Calculated properties

trigonal V2N (P-31m, No. 162), carbon trapped by the nitrogen vacancy, lowest in energy of the symmetry-distinct N sites by r2SCAN+rVV10 on rescaled r2SCAN geometries (remark: not checked against measurements; the lowest interstitial has a host atom off its site, which may take a high barrier to reach; in the undisturbed crystal it would dissolve less, bind to vacancies more strongly and perhaps move faster) -> log₁₀(N_vac/N_host) for a trapped C fraction of 0.5 at T = 100 °C -30.4, log₁₀(N_vac/N_host) for a trapped C fraction of 0.5 at T = 400 °C -16.8, log₁₀(N_vac/N_host) for a trapped C fraction of 0.5 at T = 800 °C -10.5